Computed values

With revTPSS, we obtain for AlB2-type uranium diboride a spin moment per U atom of 0.00 μB.
With r2SCAN+U, we obtain for UO2 in Fm-3m a spin moment per U atom of 1.70 μB. Experimentally, UO2 (Fm-3m) has an ordered moment of 1.82 μB (for U, neutron diffraction).
Calculations on URu2Si2 in I4/mmm with r²SCAN yield a spin moment per U atom of 2.26 μB. Experiment gives it an ordered moment of 0.03 μB (for U, low temperature ordered moment).